First-principles data

We ran r²SCAN+D3(BJ) on Se2SnTe2Zr [No. 8] (-3.6% (100) biaxial strain, out-of-plane dimension fixed) and found that its avg. NN distance rNN is 2.722 Å, its minimum first-shell coordination distance d_min of Zr is 2.611 Å and its longest center-to-vertex distance in the Zr coordination polyhedron is 2.942 Å.
When Co5Ni [No. 65] (+1.6% [100] uniaxial strain, lateral dimensions fixed) is calculated with r2SCAN, the avg. NN distance rNN is 2.475 Å, the minimum first-shell coordination distance d_min of Co is 2.474 Å and the longest center-to-vertex distance in the Co coordination polyhedron is 2.504 Å.
We ran r2SCAN on F6InTl [No. 148] (keeping the BiInF6 lattice) and found that its avg. NN distance rNN is 2.104 Å and its average nearest-neighbor distance at the 6-coordinate Tl site is 2.181 Å.
We ran r²SCAN+D3(BJ) on CuC2N3 [Cmcm] (+2.4% shear strain between [001] and [100]) and found that its avg. NN distance rNN is 1.293 Å, its minimum first-shell coordination distance d_min of Cu is 1.797 Å and its longest center-to-vertex distance in the Cu coordination polyhedron is 1.797 Å.
When chalcopyrite As2CdGe [No. 122] (-3.6% (100) biaxial strain, out-of-plane dimension fixed) is calculated with r2SCAN, the avg. NN distance rNN is 2.438 Å, the minimum first-shell coordination distance d_min of Cd is 2.587 Å and the longest center-to-vertex distance in the Cd coordination polyhedron is 2.587 Å.
When beta-Li3N [No. 194] (+4.5% [11-20]/[1-100] shear strain) is calculated with HSE06, the avg. NN distance rNN is 2.021 Å, the minimum first-shell coordination distance d_min of N is 1.994 Å and the longest center-to-vertex distance in the N coordination polyhedron is 2.385 Å.
We ran HSE06 on B4Mg [No. 62] (+2.4% (100) biaxial strain, out-of-plane dimension fixed) and found that its avg. NN distance rNN is 1.868 Å, its minimum first-shell coordination distance d_min of B is 1.720 Å and its longest center-to-vertex distance in the B coordination polyhedron is 1.845 Å.
When NbO8SbSc2 [No. 65] (keeping the Sc2BiSbO8 lattice) is calculated with r2SCAN, the avg. NN distance rNN is 2.019 Å and the average nearest-neighbor distance at the 6-coordinate Nb site is 2.026 Å.
When PbSn4 [No. 164] (keeping the In4Pb lattice) is calculated with PBEsol, the avg. NN distance rNN is 3.280 Å and the average nearest-neighbor distance at the 12-coordinate Sn site is 3.344 Å.
We ran HSE06 on O4PbSr2 [No. 14] (keeping the Sr2GeO4 lattice) and found that its avg. NN distance rNN is 2.100 Å and its average nearest-neighbor distance at the 4-coordinate Pb site is 2.017 Å.
When Cu2S4VZn [No. 121] (keeping the Cu2ZnSnS4 lattice) is calculated with r2SCAN, the avg. NN distance rNN is 2.316 Å and the average nearest-neighbor distance at the 4-coordinate V site is 2.288 Å.
We ran r2SCAN on Al2C3V5 [No. 166] (+3% [1-100]/[11-20] shear strain) and found that its avg. NN distance rNN is 2.142 Å, its minimum first-shell coordination distance d_min of V is 1.976 Å and its longest center-to-vertex distance in the V coordination polyhedron is 2.095 Å.
When IrSbTe [No. 31] (keeping the IrAsTe lattice) is calculated with r2SCAN, the avg. NN distance rNN is 2.534 Å and the average nearest-neighbor distance at the 4-coordinate Sb site is 2.600 Å.
When MnSe4TiV [No. 8] (magnetic ordering: 90° spiral) is calculated with PBEsol, the avg. NN distance rNN is 2.492 Å.
When In3O6Sc [No. 148] (+1.8% [11-20]/[0001] shear strain) is calculated with r2SCAN, the avg. NN distance rNN is 2.111 Å, the minimum first-shell coordination distance d_min of In is 2.124 Å and the longest center-to-vertex distance in the In coordination polyhedron is 2.280 Å.
When HfNbPt2Se8 [No. 12] (keeping the NbHfPt2S8 lattice) is calculated with r²SCAN+rVV10, the avg. NN distance rNN is 2.528 Å and the average nearest-neighbor distance at the 3-coordinate Se site is 2.533 Å.
We ran r2SCAN on TaW3Si8 [C2/m] (+3.6% shear strain between [001] and [010]) and found that its avg. NN distance rNN is 2.592 Å, its minimum first-shell coordination distance d_min of Ta is 2.614 Å and its longest center-to-vertex distance in the Ta coordination polyhedron is 2.672 Å.
We ran r2SCAN on Au4Zn4Ge [I4/mmm] (on the lattice of Au4Ag4Ge) and found that its avg. NN distance rNN is 2.850 Å and its average nearest-neighbor distance at the 12-coordinate Zn site is 2.897 Å.
We ran HSE06 on Cd4Mg2S3Se2Te [No. 8] (+3.6% [100]/[010] shear strain) and found that its avg. NN distance rNN is 2.546 Å, its minimum first-shell coordination distance d_min of Se is 2.583 Å and its longest center-to-vertex distance in the Se coordination polyhedron is 2.674 Å.
When BaFeO2H [P4/mmm] (spins 120° spiral) is calculated with PBEsol, the avg. NN distance rNN is 2.085 Å.
When Mo5Ta2 [No. 166] (+2% (10-10) biaxial strain, out-of-plane dimension fixed) is calculated with r2SCAN, the avg. NN distance rNN is 2.739 Å, the minimum first-shell coordination distance d_min of Ta is 2.765 Å and the longest center-to-vertex distance in the Ta coordination polyhedron is 3.233 Å.
When S3Zr2 [No. 12] (-2.25% [100] uniaxial strain, lateral dimensions fixed) is calculated with r2SCAN, the avg. NN distance rNN is 2.527 Å, the minimum first-shell coordination distance d_min of Zr is 2.522 Å and the longest center-to-vertex distance in the Zr coordination polyhedron is 2.628 Å.
We ran r2SCAN on LaAgSb [P63/mmc] (on the lattice of LaCuSb) and found that its avg. NN distance rNN is 2.849 Å and its average nearest-neighbor distance at the 7-coordinate Ag site is 2.913 Å.
When Ti3S5Te [P31m] (on the lattice of Hf3S5Te) is calculated with r²SCAN+D3(BJ), the avg. NN distance rNN is 2.490 Å and the average nearest-neighbor distance at the 6-coordinate Ti site is 2.529 Å.
We ran HSE06 on CsRbK2Pt2Te4 [C2] (+1% biaxial strain in the (010) plane, other dimensions held) and found that its avg. NN distance rNN is 3.048 Å, its minimum first-shell coordination distance d_min of Pt is 2.654 Å and its longest center-to-vertex distance in the Pt coordination polyhedron is 2.666 Å.
We ran HSE06 on In3S4SbTe2 [No. 8] (+1.6% [001] uniaxial strain, lateral dimensions fixed) and found that its avg. NN distance rNN is 2.537 Å, its minimum first-shell coordination distance d_min of Te is 2.725 Å and its longest center-to-vertex distance in the Te coordination polyhedron is 3.022 Å.
When AgCu5 [No. 155] (keeping the RhCu5 lattice) is calculated with r2SCAN, the avg. NN distance rNN is 2.530 Å and the average nearest-neighbor distance at the 12-coordinate Ag site is 2.573 Å.
When TaRh3 [P63/mmc] (on the lattice of TaCo3) is calculated with r2SCAN, the avg. NN distance rNN is 2.528 Å and the average nearest-neighbor distance at the 12-coordinate Rh site is 2.543 Å.
We ran PBEsol on W2Ir3Pt3 [P-6m2] (on the lattice of W2Ir3Co3) and found that its avg. NN distance rNN is 2.597 Å and its average nearest-neighbor distance at the 12-coordinate Pt site is 2.640 Å.
We ran PBEsol on Fe4Ti3 [No. 139] (keeping the Mn3Fe4 lattice) and found that its avg. NN distance rNN is 2.379 Å and its average nearest-neighbor distance at the 8-coordinate Ti site is 2.439 Å.
We ran r²SCAN+D3(BJ) on BiSb3Se3 [R-3m] (on the lattice of BiSb3Te3) and found that its avg. NN distance rNN is 2.916 Å and its mean radius of the first coordination shell around the selenium site is 2.984 Å.
We ran PBEsol on AlAsGaP [No. 25] (-3% (001) biaxial strain, out-of-plane dimension fixed) and found that its avg. NN distance rNN is 2.345 Å, its minimum first-shell coordination distance d_min of As is 2.388 Å and its longest center-to-vertex distance in the As coordination polyhedron is 2.393 Å.